Computed values

r2SCAN meta-GGA predicts that LaPtCuIn5 [Imm2, No. 44] has a hyperbolic bandwidth of 0.00 eV and an avg. Im ε_inter for λ from 800 to 2500 nm of 45. r2SCAN meta-GGA predicts that Ni5RuAl6 [Cmmm, No. 65] has a hyperbolic bandwidth of 0.00 eV and an avg. Im ε_inter for λ from 800 to 2500 nm of 31. r2SCAN meta-GGA gives Y5InSn2 [I4/mcm, No. 140] a hyperbolic bandwidth of 0.00 eV and an avg. Im ε_inter for λ from 800 to 2500 nm of 30. r2SCAN meta-GGA predicts that Mg3Cu8Sn [R3m, No. 160] has a hyperbolic bandwidth of 0.00 eV and an avg. Im ε_inter for λ from 800 to 2500 nm of 48.